Computed values

transition-state theory on ωB97M-V//r²SCAN+rVV10 gives the reaction NH2* + BuSH → SBu* + NH3 (BuSH = butanethiol) on amorphous Si2N2O substrate exposing 1.7 NH2, 3.4 OH and 3.4 NH sites per square nanometer (1.18 nm² supercell, gas pressure 10 Pa) (remark: r2SCAN+rVV10 missed its lab check on sticking probabilities; its edge-sharing tetrahedra may be unusually reactive; one patch of a glass that a learned potential made; the slab has a lower form) a Arrhenius activation energy of the reaction from the adsorbed state (250 °C) of 1.21 eV, a log10 of the rate constant of the reaction from the adsorbed state in s⁻¹ (250 °C) of -0.2, a log10 of the reverse rate constant in s⁻¹ (250 °C) of 3.3 and a log10 of the reaction probability per collision (250 °C) of -11.3.

r²SCAN+rVV10 gives the removal of one surface atom as GaF3(g) on rearranged form of fluorinated β-Ga2O3(010), with terminal F and bridging F, after replacing 1.5 O per nm² by 2 F each (in-plane supercell area: 1.37 nm2) (remark: not checked against measurements; an upper bound) a removal energy (at the easiest site found, with any ligands taken from the surface) of 3.30 eV.

r²SCAN+rVV10 predicts that the reaction [C5H14NSi]* + HfCpCl3 → Cl* + [C5H14NSi]Hf(C5H5)Cl2* (HfCpCl3 = trichloro(cyclopentadienyl)hafnium) at a full inhibitor layer of (dimethylamino)trimethylsilane (bound by SiMe3(NMe2) → SiC5H14N* + ½ H2; 1.9 per nm²) on clean Ru(0001) surface (1.57 nm² periodic slab model) (remark: an unconfirmed saddle) has a Bader charge of the reacting Ru atom at the transition state of 0.04 e, a Bader charge of the reacting N atom at the transition state of -1.45 e, a Bader charge of the reacting Hf atom at the transition state of 2.31 e and a Bader charge of the reacting Cl atom at the transition state of -0.65 e.

DD-r²SCAN predicts that a Fe dopant on a Mg site in periclase (MgO) (ground-state configuration in each charge state) (remark: the supercell may bias an open shell's anisotropy; not checked against measurements) has an isotropic principal value of the elastic dipole (positive if it expands the crystal) (charge -1, Fermi level at the valence band top) of 5.7 eV.

r²SCAN gives an O atom (bonded to 1 In, 1 Ga and 1 Zn; 2.67 Å from the defect) at an O vacancy holding one H (charge +1; as H on metal; the missing O was bonded to 3 In and 1 Zn; nearest metals In at 2.1 Å, In at 2.3 Å, In at 2.4 Å, Zn at 2.4 Å and Zn at 3.0 Å) in a-InGaZnO4 (remark: not checked against measurements; a learned potential made the glass; without the cell's charged background, about 0.2 eV higher per unit of positive charge; with the core hole its sign may differ) an initial-state O 1s binding-energy shift (relative to its element's mean in the defect-free film) of 0.42 eV and an initial-state O 1s binding-energy shift (relative to the same atom without the defect) of 0.37 eV.

GGA-PBEsol gives ScRhSi2 in Pnma (r2SCAN structure, axes b < a < c) a mean Fermi velocity of 4.80 ×10⁵ m/s.

a collision-limit estimate on PBE0-D3(BJ) predicts that the gas-phase reaction LaCp2(OiPr) → LaCp2 + OiPr (remark: not checked against measurements) has a log10 of an upper bound on the high-pressure rate constant in s⁻¹ (200 °C) of -32.5, a log10 of an upper bound on the high-pressure rate constant in s⁻¹ (300 °C) of -23.7 and a log10 of an upper bound on the high-pressure rate constant in s⁻¹ (400 °C) of -17.5.

r²SCAN+rVV10 predicts that an F atom (bonded to Si of the surface; one of 2 alike) of reacted ClF3 (split into CH3Cl (with CH3 from the slab, with no bond to the surface), CH3F (with CH3 from the slab, with no bond to the surface) and 2 × F (on Si)) on α-cristobalite SiO2(101) surface with 2.4 OSi(CH3)3 and 2.4 OH groups per nm² (at a coverage of 0.61/nm²) (remark: one of several forms of this termination; other products may be lower) has a bond length F-Si (to the surface) of 1.60 Å and a height above the adsorbate-free surface's top heavy atom of -1.5 Å.

RPBE ΔSCF on r²SCAN+rVV10 geometries gives a Si atom (bonded to N and 3 C) of intact adsorbed SiMe3(NMe2) on bare TiN(100) surface (at a coverage of 0.86/nm²) (remark: its lab check passed, but had no case like this; the hole is probably overscreened in this small cell) a core-level Si 2p3/2 binding energy (from the Fermi level, calibrated to one measured line) of 102.40 eV.

scalar-relativistic PBE0 predicts that a pair of neutral Ni and In atoms in vacuum (lowest-energy state found, zero impact parameter, as a function of c.m. collision energy) (remark: not checked against measurements) has a distance of closest approach (at 1000 eV) of 0.616 Å and a distance of closest approach (at 3000 eV) of 0.445 Å.

r²SCAN+rVV10 gives the removal of one surface atom as SiF(g) on H-terminated Si(110) (one H per top Si atom) with 4.8 H per nm² replaced by F (in-plane supercell area: 1.25 nm2) (remark: not checked against measurements; an upper bound) a removal energy (at the easiest site found, with any ligands taken from the surface) of 5.65 eV.

ωB97M-V//r²SCAN+rVV10 gives the reaction Hf(NMe2)* + F* + Ga(NMe2)3(g) → Hf(NMe2)2* + GaF(NMe2)2(g) at a top Hf atom (originally bonded to 5 F and 1 O) on amorphous HfO2 film surface carrying 6.7 fluorine atoms per nm² (in-plane supercell area: 1.19 nm2) (remark: not checked against measurements; one patch of a glass that a learned potential made; the surface is metastable, as it has a lower form) a reaction energy of the ligand's uptake of 0.07 eV.

LC-ωPBE-D3(BJ)/SMD//B3LYP-D4 with no outer waters gives the aqueous conversion of [HfCl(OH)2(H2O)4]⁺ (pentagonal bipyramidal, singlet) to [HfCl(OH)2(H2O)3]⁺ (octahedral, singlet) (liquid water as the balancing species) (remark: not checked against measurements) a standard Gibbs energy change at 25 °C of -16.1 kJ/mol.

binary-encounter-Bethe (BEB) theory on Hartree-Fock orbitals with an ωB97M-V threshold predicts that gaseous Nb(SH) (name: (sulfanyl)niobium) (remark: not checked against measurements; Hartree-Fock's electronic state may differ from DFT's) has an electron-impact ionization rate coefficient (Maxwellian electrons, kT = 2 eV) of 1.2e-15 m³/s, an electron-impact ionization rate coefficient (Maxwellian electrons, kT = 3 eV) of 6.4e-15 m³/s, an electron-impact ionization rate coefficient (Maxwellian electrons, kT = 5 eV) of 2.9e-14 m³/s and an electron-impact ionization rate coefficient (Maxwellian electrons, kT = 10 eV) of 1.1e-13 m³/s.

ωB97M-V//ωB97X-D3(BJ) gives dissociative ionization of gaseous SiCl3(NiPr2) by electron impact to give SiCl3, rearranged NiPr2⁺ and 2 outgoing electrons (remark: not checked against measurements) a thermochemical threshold energy at 0 K of 9.28 eV.

G0W0@r²SCAN + r²SCAN relaxation energies predicts that the Si interstitial in C-type Sc2O3 (remark: a lower state may be missing; a charge may not be stable; the host's gap may be too narrow; not converged with the cell's size; not checked against measurements) has a transition level above valence band (0/-1) of 5.33 eV and a transition level above valence band (-1/-2) of 5.19 eV.

ωB97M-V//ωB97X-D3(BJ) gives the gas-phase ligand exchange Rh(CH2CHCH2)(CO)2 + Zn(C2H5)2 → Rh(C2H5)(CO)2 + Zn(CH2CHCH2)(C2H5) (remark: not checked against measurements) a reaction enthalpy at 298 K of 93.9 kJ/mol, a Gibbs energy of reaction at 100 °C and 1 bar of 88.9 kJ/mol, a Gibbs energy of reaction at 200 °C and 1 bar of 87.6 kJ/mol, a Gibbs energy of reaction at 300 °C and 1 bar of 86.4 kJ/mol and a Gibbs energy of reaction at 400 °C and 1 bar of 85.2 kJ/mol.

LDA + Kubo-Greenwood on PBEsol geometries gives a random distribution of Si on the Al sublattice of Al in No. 225 (concentration of 2.9 per 100 host sites, no thermal vibrations, isotropic average) (remark: not checked against measurements) a residual resistivity of 1.7 μΩ cm and a residual resistivity per defect concentration of 0.59 μΩ cm per % of sites.

r²SCAN predicts that an In atom (bonded to 6 O; 2.49 Å from the defect) at interstitial H (charge -1; as a hydroxyl; nearest metals In at 2.5 Å, In at 2.5 Å, In at 2.8 Å, In at 3.0 Å and In at 3.1 Å) in amorphous In-Ga-O with In:Ga = 3:1 (remark: not checked against measurements; a learned potential made the glass; it may ionize in a larger cell; metals trap two of the electrons, and in HSE06 such forms are almost never as stable as charge +1; includes a lasting rearrangement of the glass; without the cell's charged background, about 0.2 eV higher per unit of positive charge; with the core hole its sign may differ) has an initial-state In 1s binding-energy shift (relative to its element's mean in the defect-free film) of 0.10 eV and an initial-state In 1s binding-energy shift (relative to the same atom without the defect) of 0.49 eV.

RPBE//r²SCAN+rVV10 gives the reaction Zr(PMe3)* + 4 F* → Zr vacancy + ZrF4(PMe3)(g) at a top Zr atom (originally bonded to 6 F) on beta-ZrF4 (100) (in-plane supercell area: 1.54 nm2) (remark: not checked against measurements) a desorption energy of the etch product of 0.72 eV.

ωB97M-V/SMD//B3LYP-D4 gives aqueous-phase scission of the titanium–oxygen bond in TiF3-OTi(OH)3 (a molecular model for TiO2) by the F⁻ ion (microsolvated by 3 extra waters, 1 mol/L etchant, metal binds the entering ligand first) (remark: this method missed its lab check; the change with temperature is unreliable; the metal has fewer neighbors than in many solids, so may react far more easily than its film; the metal may hold too few waters; ωB97M-V's barriers on metals are below measured ones; forms with a further bridge, which can be much lower, were left out) a Gibbs energy barrier at 80 °C (largest rise from the reactants or any minimum reached first) of 52.4 kJ/mol and a log10 of the Eyring rate per bond in s⁻¹ (80 °C, 1 mol/L of etchant) of 5.1.

r²SCAN predicts that a freestanding NW (wire axis ∥ [100], D = 0.48 nm) of PtAl in No. 198 (6 atoms per unit cell, composition Al3Pt3) (remark: partly reconstructed from the ideal cut) has a mean change in bond length on relaxing from the ideal cut of -3.2 % and a largest distance between nuclei across the wire of 2.4 Å.

LAK on r²SCAN geometries predicts that an O atom (neighbours In at 2.10 Å (which has 5 O), In at 2.17 Å (5 O), In at 2.27 Å (5 O), In at 2.39 Å (6 O); 2.72 Å from the defect) at an O vacancy (charge 0; the missing O was bonded to 4 In; nearest metals In at 2.0 Å, In at 2.0 Å, In at 2.4 Å, In at 2.7 Å and In at 4.0 Å) in a-In2O3 (remark: such values missed their lab check; a learned potential made the glass; it may ionize in a larger cell) has a quadrupole coupling C_Q of ¹⁷O of 2.97 MHz and a field-gradient asymmetry η of 0.43.

transition-state theory on PBE0-D3(BJ) gives the gas-phase reaction Sr(NEt2)2 → SrH(NEt2) + EtN=CHMe (remark: not checked against measurements; the saddle lies below the separated products) a log10 of the high-pressure rate constant in s⁻¹ (200 °C) of 1.7, a log10 of the high-pressure rate constant in s⁻¹ (300 °C) of 4.1 and a log10 of the high-pressure rate constant in s⁻¹ (400 °C) of 5.4.

ωB97M-V//ωB97X-D3(BJ) gives the product complex (PC) for the ligand exchange IrCl3(g) + AlH3(g) → IrHCl2(g) + AlH2Cl(g) (triplet spin state) (remark: not checked against measurements; strong spin-orbit coupling is left out) an enthalpy at 298 K relative to the separated reactants of -359.7 kJ/mol.

HSE06 (partly with r²SCAN force constants) + T-matrix and Boltzmann transport gives a N dopant on a C site in 3C-SiC in No. 216 (+1 charge state, 1 × 10²⁰ defects per cm³, at 300 K within the relaxation time approximation, excluding scattering by free carriers) (remark: the same calculation in r2SCAN missed its lab check on dopants that give free carriers; the defect's scattering is probably a little low; the change in the bonds probably reaches beyond the atoms calculated) a phonon frequency (below which 50% of the heat is carried) of 5.4 THz and a phonon mean free path (below which 50% of the heat is carried) of 640 nm.

rev-vdW-DF2 gives N(CH3)3 on Al/Sc-terminated Al3Sc(111) (remark: this method missed its lab check on binding energies) a harmonic free energy of adsorption at 10 Pa (200 °C) of 0.24 eV, a harmonic free energy of adsorption at 10 Pa (300 °C) of 0.49 eV and a harmonic free energy of adsorption at 10 Pa (400 °C) of 0.73 eV.

optB88-vdW//rev-vdW-DF2 predicts that the reaction Ti(CH3CH(CH3)O)* + H* → Ti* + CH3CH(CH3)OH* on Al-terminated γ-TiAl(110) (remark: the same calculation in rev-vdW-DF2 missed its lab check; the saddle is only one stage's, and another may be higher; DFT didn't follow the whole path) has an activation barrier from the separately adsorbed reactants of 2.28 eV.

r²SCAN+rVV10 gives Ce-doped polar orthorhombic Hf0.25Zr0.75O2 (Pca2₁) with Ce on 3.12% of cation sites (fully relaxed, one Zr24Hf7CeO64 special quasirandom structure (SQS), single-domain, x_1 along the long axis and x_3 along P, with P referenced to fluorite) (remark: not checked against measurements) an elastic constant C11 of 378 GPa, an elastic constant C22 of 391 GPa, an elastic constant C33 of 376 GPa, an elastic constant C23 of 128 GPa, an elastic constant C13 of 113 GPa and an elastic constant C12 of 150 GPa.

PBEsol + non-self-consistent spin-orbit coupling gives a free-standing 2.94 nm thick (111) film of Pt in Fm-3m (13 atomic layers) a density of states at the Fermi level of 1.81 states/(eV atom).

RPBE on rescaled r²SCAN geometries predicts that an extra H atom in amorphous Mo2C (in one cell, at the highest saddle of the easiest endless path, with nearby atoms Mo 1.74, Mo 1.77, Mo 1.77 Å away, without zero-point energy) (remark: not checked against measurements; for H in metallic glasses such barriers are mostly above the measured ones; a learned potential made the glass) has an activation energy of permeation (per atom, from H2 gas) of 0.75 eV and an activation energy of diffusion of 0.78 eV.

r²SCAN+rVV10//rev-vdW-DF2 predicts that SiFN(CH3)2* → SiN(CH3)2* + F* on the Si-terminated NbSi2(10-12) surface (remark: not checked against measurements) has a reaction energy (each species adsorbed separately) of 0.08 eV.